PBEsol ΔSCF on r2SCAN geometries predicts that a Sn-on-Ti substitution (Sn_Ti) in anatase (titania) (charge 0, atom: Ti with 6 O at 1.90 to 2.01 Å, 3.8 Å from the defect) (remark: such values missed their lab check, which had only other elements) has a Ti 2p core-level shift relative to the perfect crystal of -0.03 eV.

r2SCAN+rVV10 gives the reaction SiCl2(g) → SiCl2* (addition to dangling bonds; the Si atom bridges the two sites) at the two atoms of the upper terrace's last dimer (bare Si and bare Si) on otherwise H-saturated Si(001)(2×1) containing rebonded SB steps (4.73 nm² supercell) (remark: not checked against measurements) an energy of the product relative to the separated reactants of -2.83 eV.